{"formula": "ordered Sc1.5In0.5N", "sg": "P63/mmc, no. 194", "xc": "r2SCAN meta-GGA", "vibrational free energy at 50 K [meV per atom]": 56, "vibrational free energy at 100 K [meV per atom]": 55, "vibrational free energy at 200 K [meV per atom]": 45, "vibrational free energy at 298 K [meV per atom]": 26, "vibrational free energy at 600 K [meV per atom]": -68, "vibrational free energy at 1000 K [meV per atom]": -249}
{"formula": "SrAs", "sg": "P-62m, no. 189", "xc": "r2SCAN+rVV10", "average on-site IFC (Sr) [N/m]": 78, "average on-site IFC (As) [N/m]": 92}